First-principles data

amorphous InGaZnO4, Zn atom (bonded to 4 O; 3.15 Å from the defect) at an O vacancy holding two H (charge 0; as two H on metals; the missing O was bonded to 3 In and 1 Zn; nearest metals In at 1.8 Å, Zn at 2.0 Å, In at 2.2 Å, In at 2.6 Å and Ga at 3.5 Å) by HSE06 on r2SCAN geometries (remark: such values missed their lab check; a learned potential made the glass; includes a lasting rearrangement of the glass; the sign means little, as η is near 1) -> ⁶⁷Zn quadrupolar coupling constant C_Q -15.8 MHz